First-principles data

Calculations on a hydrogen–vacancy defect pair (H(i)–Va(Ge)) in Ge (trigonal C_3v center with net charge -3, cell parameters taken from experiment) with DFT-HSE06 (remark: the cell may be too small) yield a H-Ge bond distance at the defect in the 64-site cell with one k-point of 1.545 Å.
With DFT-r2SCAN, we obtain for a hydrogen–vacancy defect pair (H(i)–Va(Si)) in zinc-blende Si0.5Ge0.5 (ordered alloy phase, net charge -1, trigonal (C3v) defect symmetry) (remark: the ground state's spin is unsure; another spin is lower in r2SCAN) a H-Ge bond distance at the defect in the 64-site cell with one k-point of 1.538 Å and a net spin magnetic moment of 2 μB.
Calculations on a hydrogen–germanium defect pair (H(i)–Ge(Ga)) in beta-Ga2O3 (defect charge 0, Ga site with CN = 4, C1 point symmetry) with DFT-r2SCAN yield a H-Ge bond distance at the defect site of 1.570 Å and a net spin magnetic moment of 0 μB.
With RPBE at r2SCAN's lattice, we obtain for a hydrogen–germanium defect pair (H(i)–Ge(Al)) in alpha-Al2O3 (C3 geometry, q = 0) a H-Ge bond distance at the defect site of 1.501 Å.